DFT results

| crystal | space group | case | theory | remark | result |
|---|---|---|---|---|---|
| bare Rh(111) slab | - | C atom (bonded to 2 F and C, and to Rh of the surface; one of 2 alike) of intact adsorbed hexafluorobutadiene, surface concentration Γ = 1.01 nm⁻² | RPBE ΔSCF on r2SCAN+rVV10 geometries | not checked against measurements | chemical shift of the carbon 1s binding energy relative to C with 2 F and one C as neighbours in C4F6 vapour after adding the work function of the surface without adsorbate -3.59 eV |
| a free-standing (210) film of 8 cation layers cut from antipolar orthorhombic (Pbca) HfO2 | - | indexed on a 10.0 × 5.2 × 5.0 Å cell, bare | r2SCAN+rVV10 | not checked against measurements | mean cation–O bond length for 2-coordinate O at the surface 1.99 Å; ⟨q_Bader⟩ of surface O_2c -1.25 e; mean cation–O bond length for 3-coordinate O at the surface 2.10 Å; ⟨q_Bader⟩ of surface O_3c -1.31 e |
| Ne–Pt pair (neutral atoms, isolated) | - | lowest state found, referenced to the free atoms | scalar-relativistic ωB97M-V | not checked against measurements | V(r = 0.25 Å) 7473.3 eV; V(r = 0.3 Å) 4779.1 eV; V(r = 0.35 Å) 3198.6 eV; V(r = 0.4 Å) 2229.4 eV; V(r = 0.45 Å) 1597.7 eV; V(r = 0.5 Å) 1162.4 eV |
| ordered Hf0.5Zr0.5O2 | Pc | N(i) center, polar orthorhombic phase, alternating Hf and Zr (001) planes, -1 charge state, 3-fold coordinated O site, C1 symmetry | PBEsol at r2SCAN's lattice | - | length of the defect's N-O bond 1.461 Å |
| aqueous-phase conversion of [Pb(OH)(H2O)4]⁺ to [Pb(OH)2(H2O)2] with release of H2O and H⁺ | - | - | ωB97M-V/SMD//B3LYP-D4 with no outer waters and a literature proton hydration energy | this method missed its lab check; the method's mean absolute error on like measurements is 4.1 log units | pK_a at 25 °C 7.4; ΔrG° at 25 °C 42.3 kJ mol⁻¹ |
| MgCp2 adsorbed on bare bixbyite In2O3(111) | - | undissociated, 0.56 molecules/nm² | rev-vdW-DF2//r2SCAN+rVV10 | not checked against measurements; partly dissociated, with a bond stretched by over 18% | energy of adsorption, negative when adsorption is favorable -1.69 eV |
| a-InGaZnO4 model prepared by cooling at 3 K/ps | - | O atom (bonded to 1 In, 1 Ga and 2 Zn; 2.82 Å from the defect) at interstitial H (charge +1; as a hydroxyl; nearest metals Ga at 2.3 Å, Zn at 2.4 Å, Zn at 2.5 Å, Ga at 2.6 Å and Zn at 3.2 Å) | r²SCAN | not checked against measurements; a learned potential made the glass; without the cell's charged background, about 0.2 eV higher per unit of positive charge; with the core hole its sign may differ | initial-state contribution to the O 1s binding energy shift from the average over O atoms in the defect-free film 0.31 eV; initial-state O 1s core-level binding energy shift relative to the same atom in the defect-free structure -0.20 eV |
| IrO2 (iridium oxide) | P4_2/mnm | copper impurity atoms dissolved, chemical-potential range limited by precipitation of the pure elements or by vacancies forming spontaneously, without other compounds as competing phases | RPBE on r2SCAN geometries | not checked against measurements; a structure wasn't relaxed in its final electronic state; this route is in doubt | equilibrium interstitial diffusion activation energy Q in the Ir-rich limit, measured from its lowest-energy site 2.48 eV; equilibrium interstitial diffusion activation energy Q in the O-rich limit, measured from its lowest-energy site 4.30 eV |
| reactant complex (RC) for the ligand-exchange reaction MoO2F2 + Al(CH3)3 → MoO2(CH3)F + Al(CH3)2F in the gas phase | - | singlet state | PW6B95-D3(BJ)//ωB97X-D3(BJ) | not checked against measurements | relative enthalpy at 298 K (vs. separated reactants) -56.1 kJ mol⁻¹ |
| bare p(2x2) Si(100) slab with buckled Si–Si dimers | - | band of the symmetric C-H stretch of CH3 bonded to Si (3 modes per cell) at the reacting site after the step SiMe3Cl → SiMe3* + Cl*, computational cell 1.2 nm² in area | r2SCAN+rVV10 | the product may have lower forms | average bond length for the stretching mode 1.094 Å; Cartesian harmonic force constant k coupling the two atoms along their bond 29.9 eV/Å² |
| perovskite CaTiO3 with 1 Sn for Ti in 8 formula units | - | stress-free, space group P1, pseudocubic axes a ≤ b ≤ c | DFT-LDA | not checked against measurements | length of lattice vector a 3.776 Å; unit-cell dimension b 3.790 Å; lattice constant c 3.792 Å; cell volume per formula unit 54.24 Å^3; average cation–anion–cation bond angle between linked octahedra 151.9 °; greatest deviation of any interaxial angle from 90° 1.4 ° |
| MeCHO adsorbed on bare θ-TaN(0001), ending in Ta | - | undissociated, 1.12 molecules/nm² | r2SCAN+rVV10 | the surface is metastable, as it has a lower form | surface deformation energy 0.16 eV; deformation energy of the adsorbate 2.94 eV; interaction energy of the deformed adsorbate and surface -6.47 eV; nonlocal dispersion component of E_ads -0.35 eV |
| Cu2O (cuprous oxide) | Pn-3m | Cd(Cu) center, each chemical potential set to the energy per atom of the pure element | HSE | not checked against measurements | formation energy with the Fermi level at midgap 1.02 eV; most stable charge state with the Fermi level at midgap 1 e; defect formation energy of the +1 charge state for EF at the valence band edge 0.01 eV; defect formation energy of the 0 charge state for EF at the valence band edge 1.28 eV; defect formation energy of the -1 charge state for EF at the valence band edge 3.25 eV |
| polar Pca2₁ phase of ZrO2 with 3.12 cat.% Ge | - | zero external stress, random alloy modelled by one Zr31GeO64 SQS | HSE | not checked against measurements | theoretical band gap (counting any defect levels) 5.54 eV |
| the reaction SiH4* → SiH3* + H* on Mo(111) | - | - | r2SCAN+rVV10//rev-vdW-DF2 | not checked against measurements | ΔrE for separately adsorbed species -2.08 eV |
| hydroxylated α-Al2O3(0001), with 15.3 bridging OH per nm² | - | Ru atom (in C7H9Ru; bonded to 5 C, and to 3 O of the surface) of the adsorbed product of the step O-H* + Ru(EtCp)2 → O-Ru(EtCp)* + EtCpH, coverage 0.73 per nm² | PBEsol ΔSCF on r2SCAN+rVV10 geometries | its lab check passed, but had no case like this; its calibration, in a metal, may not carry over; the product may have lower forms; less sure for a transition metal in a compound | BE(Ru 3d5/2) relative to E_vac of the surface prior to adsorption (single-line experimental calibration) 284.15 eV |
| gaseous ZrCl(OMe) | - | name: chloro(methoxo)zirconium | PBE0-D3(BJ)//ωB97X-D3(BJ) | not checked against measurements; a ground state's spin is unsure; not a one-electron transition, so may not be a spectrum's first strong band | vertical IE 6.81 eV |
| amorphous In-Ga-O with In:Ga = 1:1 | - | O atom (bonded to 4 In; 2.42 Å from the defect) at an O vacancy (charge 0; the missing O was bonded to 4 In; nearest metals In at 1.7 Å, In at 2.1 Å, In at 2.5 Å, In at 2.6 Å and Ga at 3.8 Å) | r²SCAN | not checked against measurements; a learned potential made the glass; includes a lasting rearrangement of the glass; with the core hole its sign may differ | initial-state contribution to the O 1s binding energy shift from the average over O atoms in the defect-free film 0.01 eV; initial-state O 1s core-level binding energy shift relative to the same atom in the defect-free structure -0.01 eV |
| anatase-type TiO2 with a clean exposed (101) plane | - | ordered monolayer of the amine C12H27N (R-NH2 → RNH2*, R = dodecyl), molecules packed at 3.45 per nm², 2 to a cell | BEEF-vdW on rev-vdW-DF2 geometries | not checked against measurements | reaction energy per molecule relative to the uncoated surface and gas-phase molecules (negative = favorable) -1.73 eV |
| the transition state of the gas-phase oxidative addition Rh(acac)(CO) + NH3 → RhH(acac)(NH2)(CO) | - | singlet path; acac: acetylacetonate | ωB97X-D3(BJ) | - | breaking N–H bond length 1.65 Å; Mayer bond index of the breaking N···H bond 0.35; length of the forming Rh–N bond 2.00 Å; Mayer bond order of the forming Rh-N bond 0.77; length of the forming Rh–H bond 1.54 Å; Mayer bond order of the forming Rh-H bond 0.72 |
| the gas-phase reaction Hf(N(CH3)2)3Cp + SiH3NHSiH3 → Hf(N(SiH3)2)(N(CH3)2)2Cp + HN(CH3)2 | - | second reactant: a molecular model of an imide bridge; surface modeled: silicon nitride | transition-state theory with Eckart tunneling on ωB97M-V//ωB97X-D3(BJ) | not checked against measurements | log₁₀ of the second-order rate constant (cm³ molecule⁻¹ s⁻¹) in the infinite-pressure limit at 100 °C -19.7; log₁₀ of the second-order rate constant (cm³ molecule⁻¹ s⁻¹) in the infinite-pressure limit at 200 °C -19.2; log₁₀ of the second-order rate constant (cm³ molecule⁻¹ s⁻¹) in the infinite-pressure limit at 300 °C -18.8; log₁₀ of the second-order rate constant (cm³ molecule⁻¹ s⁻¹) in the infinite-pressure limit at 400 °C -18.5 |
| thallium-doped SiGe (F-43m) with a dopant concentration of 7.3×10²⁰ atoms/cm³ (3.12% of the germanium replaced) | - | neutral dopants arranged periodically in an ordered alloy, fixed undoped r2SCAN cell, without spin-orbit interaction | LAK on r2SCAN geometries | not checked against measurements | E_VBM − EF 0.260 eV; Fermi level position below the conduction band minimum 1.216 eV |
| SrRuO3/t-BaTiO3 (P4mm)/SrRuO3 (001) junction with SrO-terminated electrodes at zero bias (short circuit) | - | 17 cation planes thick, ending in TiO2, cubic perovskite SrRuO3 strained to fit the film, abrupt single-domain model, with Zr in place of all the outermost cations at its top interface, polarized away from the top interface | PBEsol on r2SCAN+rVV10 geometries | the same calculation in HSE06 missed its lab check; a band edge is near the Fermi level in r2SCAN+rVV10, so carriers may spill into the film | electron SBH at the interface on the tail side of the polarization vector 0.61 eV; n-type SBH (polarization into the interface) 0.08 eV; Schottky barrier for holes ΦBp (P away from the contact) 1.20 eV; depth of the valence-band maximum below the electrode Fermi level (P toward the interface) 1.73 eV |
| gaseous IrCl2 | - | name: iridium dichloride | ωB97M-V//ωB97X-D3(BJ) | not checked against measurements | vertical IE 10.10 eV; adiabatic ionization energy 10.08 eV; vertical EA 2.88 eV; adiabatic electron affinity Eea 3.04 eV; VDE of the anion 3.14 eV |
| Ge | Fd-3m | slip by 1/2[1-10] on (111), in the shuffle set, with 2×10²⁰ free holes per cm³ | r²SCAN | not checked against measurements | unstable stacking fault energy γ_usf with relaxation only normal to the slip plane 1511 mJ/m²; fraction of the full slip at which the generalized stacking fault energy peaks, relaxed only along the normal 0.5; theoretical shear strength from the maximum slope of the γ-surface slip path, with relaxation only perpendicular to the slip plane 13.04 GPa |
| C_Si + H near the 4H-SiC/SiO2 interface (polar faces) | - | 4H-SiC(0001) Si-face/SiO2, interface no. 1, 3.2 Å on the semiconductor side | HSE | one site in one model; not checked against measurements | H binding energy at fixed charge state q = -1 (free-atom reference, positive = bound) 3.29 eV; Eb vs. free H atom (EF = Ec of 4H-SiC, > 0 if bound) 3.02 eV |
| [CoF2(H2O)4] in aqueous solution | - | octahedral structure, 2S + 1 = 4 | B3LYP-D4/C-PCM with no outer waters | - | bond length r(O-H) at the H bearing the most positive charge 0.971 Å; zero-point energy 261.0 kJ mol⁻¹; Co coordination number 6 |
| AlN (wurtzite), Mg content 16.7% and Ta content 8.33% of cation sites | - | (0001) epitaxial film, -2% biaxial strain, alloy modeled by one Al36Mg8Ta4N48 SQS | r2SCAN+rVV10 | - | mean Z* of Al normal to the c axis 2.58 e; average Born effective charge of Al, ∥ c 2.70 e; mean Z* of Mg normal to the c axis 1.83 e; average Born effective charge of Mg, ∥ c 2.01 e; mean Z* of Ta normal to the c axis 3.73 e; average Born effective charge of Ta, ∥ c 4.14 e |
| coincidence interface of Si-terminated NiSi2(111) with Ti-terminated TiN(111) | - | 7:12 coincidence cell, rotation angle 10.9°, TiN strained by -2.8% and -2.8% | r2SCAN+rVV10 | the same calculation in r2SCAN missed its lab check; an idealized interface | work of adhesion of the interface 3.93 J/m^2; interfacial work of separation, each face keeping its own interfacial atoms 3.93 J/m^2 |
| Pd_4 cluster on low-cristobalite SiO2(101) with 4.9 single silanol groups per square nanometre | - | minimum-energy configuration found, non-reacted with the surface | GGA-PBEsol | the same calculation in r2SCAN+rVV10 missed its lab check; may include a change of the surface itself | Eb/n relative to isolated adatoms (positive = attractive) 0.66 eV; formation energy per atom relative to the bulk metal 2.18 eV; cluster binding energy per atom with respect to atoms in vacuum (> 0 if bound) 2.26 eV; energy to split into supported clusters of 2 and 2 atoms 1.89 eV |
| second transition state in the aqueous cleavage of the In-N bond of [In(OH)3-NH2]⁻ (a cluster model of InN in an alkali) by HF2⁻ | - | 3 further explicit waters, etchant at 1 mol/L, a path on which the metal first binds the new group; at this point: In-F forms | B3LYP-D4/C-PCM | continuum solvation is poor at so high a charge | d(In–N) for the bond to the leaving group 2.286 Å; imaginary frequency magnitude 81 1/cm; length of the forming In–F bond 2.960 Å; bond angle between the attacking and departing groups 71 ° |
| Σ37 (743)[-111] symmetric tilt grain boundary in bcc Nb | - | - | PBEsol + Landauer transport | the same calculation in r2SCAN missed its lab check; may depend on the cell's size | ASR (area-specific resistance) 0.531 fΩ m²; mean electron reflection probability 50.2 %; Landauer G/A 0.9452 ×10¹⁵ S/m² |